Computed values

Within hybrid DFT (HSE06), CdIn2S4 (space group P-42m) is found to have a formation energy of -0.69 eV/atom. Within PET-MAD-S 1.6 (machine-learned potential), the cadmium mercury zinc telluride Cd2Hg2ZnTe5 (space group Cm, No. 8) is found to have a formation energy of -0.43 eV/atom. Within DFT (r2SCAN), D022 TaAl3 (space group I4/mmm, No. 139) is found to have a formation energy of -0.37 eV/atom. In experiments on it, the formation enthalpy is -95.3 kJ/mol (298 K, Knudsen effusion mass spectrometry). Within MACE-MPA-0 (machine-learned potential), KAgO2 (space group C2/m) is found to have a formation energy of -0.79 eV/atom. Within r²SCAN+SOC, Au2SnCuIn2 intermetallic (space group P-4m2, No. 115) is found to have a formation energy of -0.11 eV/atom. Within BLYP, the strontium nickel aluminum germanide SrNiAlGe2 (space group I4mm, No. 107) is found to have a formation energy of -0.45 eV/atom. HgZn3S3Te (space group R3m, No. 160) was studied in DFT (r2SCAN), where its formation energy equals -0.64 eV/atom. Within r²SCAN+D3(BJ)-ATM, the potassium scandium selenide KScSe2 (space group R-3m, No. 166) is found to have a formation energy of -1.91 eV/atom. Within rSCAN, Sr2In intermetallic (space group I4/mmm, No. 139) is found to have a formation energy of -0.39 eV/atom. Within PET-OMat-S (machine-learned potential), MgSb2C2 (space group P-3m1, No. 164) is found to have a formation energy of 0.62 eV/atom. Mg3O2Se (space group Immm) was studied in DFT (r2SCAN), where its formation energy equals -2.10 eV/atom. the hafnium tin oxide HfSnO4 (space group C2/c, No. 15) was studied in SevenNet-l3i5 (machine-learned potential), where its formation energy equals -2.52 eV/atom. Nb4C2PS (space group P-6m2, No. 187) was studied in r²SCAN+SOC, where its formation energy equals -0.95 eV/atom. Within DFT (r2SCAN), HfTi2Hg3 intermetallic (space group P4/mmm, No. 123) is found to have a formation energy of -0.03 eV/atom. Within r²SCAN+D3(BJ), Sn2GeSSe5 (space group P3m1) is found to have a formation energy of -0.34 eV/atom. the titanium niobium aluminum nitride TiNbAlN (space group P-6m2, No. 187) was studied in DFT-LDA, where its formation energy equals -1.18 eV/atom.